Computed values

Compound & Symmetry & System & Functional & Remark & Result \\
\hline
a shorted capacitor of polar (Pca21) Hf0.5Zr0.5O2 (001) between W(110) electrodes & - & 8 cation planes thick, ordered alloy, bcc W strained to fit the film, abrupt single-domain model, polarization counted from cubic fluorite, with 1/2 O added and 1/2 H added for each outermost cation at its top interface, polarized away from the top interface, at the interface that the polarization points toward & r2SCAN+rVV10 & not checked against measurements & number of contacts per unit area between film Hf and electrode W atoms 15.1 per nm²; min. contact length (film Hf to electrode W) 2.84 Å; interatomic distance averaged over Hf(film)···W(electrode) contacts 3.30 Å \\
the second intermediate in the aqueous cleavage of the Zr-N bond of ZrF3-NHZr(OH)3 (a cluster model of the oxidised surface of a nitride of Zr) by H2O2 (keeping its O-O bond) & - & 3 further explicit waters, etchant at 1 mol/L, a path on which the metal first binds the new group; at this point: with the bond whole and a new group other than water on the metal & B3LYP-D4/C-PCM & - & Zr(central)–N(leaving) bond length 2.337 Å \\
CuAl & C2/m & off-center Cl on Al's site, Al(4i) site with dNN = 2.50 Å (to Cu), cell angle β = 125° & PBEsol + defect scattering theory & not checked against measurements & Tr(Δρ0)/(3c) (c → 0) 16.1 μΩ cm per at.% \\
GaN & P63mc & ordered alloy with In on 1 of 4 Ga sites, wurtzite structure, neutral Ga3InN4 cell of symmetry P3m1, In fills whole (0001) planes & RPBE & - & mean a-axis lattice parameter in terms of the host cell 3.332 Å; mean c lattice constant per host cell 5.457 Å \\
clean Mo(110) vs. amorphous InGaZnO4 with 6.9 OH/nm² & - & initial uptake of MoO2Cl2 after the inhibitor aniline (100 Pa; a full layer wherever it stays), precursor gas at 10 Pa & transition-state theory on r2SCAN+rVV10 (no better than guessing on published processes) & this method missed its lab check on sticking probabilities; first steps on ideal surfaces, not a film's selectivity; one patch of a glass that a learned potential made; the limits are for a further step that takes 1 s or no time; the slab has a lower form; this approach missed its lab check on selectivity; uptake on Mo(110) may be too high & lower bound on log10(r_uptake on Mo(110) / r_uptake on InGaZnO4) at 250 °C -1.6; upper bound on log10 of the uptake-rate ratio, Mo(110) to InGaZnO4, at 250 °C 11.5 \\
surface reaction between WBr5* and AlH3* giving AlH3Br* and WBr4* on tungsten (110) & - & - & optB88-vdW//rev-vdW-DF2 & this method puts whole depositions too far uphill & reaction energy for separately adsorbed reactants and products -0.91 eV \\
the reaction AlH3Cl* → AlH3* + Cl* on Cu(111) & - & - & rev-vdW-DF2 & this method missed its lab check & Ea from the adsorbed reactant 0.57 eV \\
O vacancy near the interface of SiO2 on polar 4H-SiC surfaces & - & 0.9 Å into the amorphous SiO2 from interface 1, the Si face, (0001), of 4H-SiC against SiO2, total charge 0, reaction: Si-Si + H2O → Si-OH + H-Si & r2SCAN meta-GGA & one path at one site in one model; the bonds that change differ from those named; an end point may not be fully relaxed; not checked against measurements & ΔE_rxn -0.25 eV \\